Simulation summary

Ba2ZnO3 (C2/c), (10-1) surface, ending in BaZn over BaO2 by r2SCAN => offset of the empty surface band minimum below the bulk CBM 0.70 eV, direction-averaged surface stress (tensile positive) 0.6 N/m
SrAg2MnV2O8 (C2/c), (001) surface, ending in half a plane of SrO2 over V by r2SCAN+U => offset of the empty surface band minimum below the bulk CBM 0.19 eV, direction-averaged surface stress (tensile positive) 1.6 N/m